* TaMoCN in Cm, No. 8: PET-OMAD-S (machine-learned potential) ΔHf -0.75 eV/atom
* YAg2ScH8 in I-4, No. 82: DFT-PBEsol ρ 5.026 g/cm³, average distance from each atom to its closest neighbor 1.885 Å, a 4.770 Å, c 10.39 Å, mean distance between the scandium site and the 4 closest atoms 2.010 Å